Q: What does r2SCAN give for RbLiGa<sub>2</sub>S<sub>4</sub> (I-4, tetragonal)?
A: The enthalpy of formation is -1.11 eV/atom.

Task: estimate the PBEsol result for Hf<sub>3</sub>SiC (Pm-3m, cubic).
Answer: enthalpy of formation -0.43 eV/atom

Task: estimate the PBEsol result for Li<sub>2</sub>MgPbSe<sub>4</sub> (I-4, tetragonal).
Answer: enthalpy of formation -0.80 eV/atom

Q: What does MACE-MPA-0 (machine-learned potential) give for RhCu<sub>2</sub>Mg<sub>3</sub> (P4/mmm, tetragonal)?
A: The enthalpy of formation is -0.25 eV/atom.